Simulation summary

| crystal | space group | functional | result |
|---|---|---|---|
| triclinic C11H12Br2N2Pd | P-1 | r²SCAN+rVV10 | calculated minimum direct band gap 1.42 eV |
| orthorhombic Ni8Ga2P | Immm | r2SCAN | optical dielectric constant (real part, 633 nm) -6.4; absorptive part ε_2 of the complex permittivity for 633 nm light 16 |
| tetragonal SrIn5Ga | P4/mmm | r2SCAN | calculated E_g 0.00 eV |
| orthorhombic CaRu2B6 | Immm | r2SCAN | volume-normalised absorption cross-section of a small spherical particle in water over 400–700 nm 19 μm²/μm³; volume-normalised absorption cross-section of a small spherical particle in water over 700–1350 nm 5.7 μm²/μm³ |
| tetragonal Mg5In4Sn | P4/mmm | r2SCAN | density of states at the Fermi level with spin-orbit coupling 0.35 per eV per atom |
| monoclinic RbBa2(N3)5 | P2/c | r2SCAN | elastic stiffness constant C46 2.2 GPa |
| tetragonal La3Ta2O2N5 | I4/mmm | r²SCAN + SOC | hole-band spin splitting 0.00 meV; linear-in-k valence-band spin-splitting parameter 0.00 eV Å; conduction-band spin splitting 0.00 meV; conduction-band spin-splitting coefficient α 0.00 eV Å |
| monoclinic Li3Mg2RuO6 | C2/m | r2SCAN | V_zz at the Mg nucleus 0.31 ×10²¹ V/m²; η_Q(Mg) 0.26; Mg NQCC (absolute value) 1.52 MHz; highest nuclear quadrupole resonance frequency of magnesium 0.449 MHz; V_zz at the Ru nucleus 0.73 ×10²¹ V/m²; η_Q(Ru) 0.75 |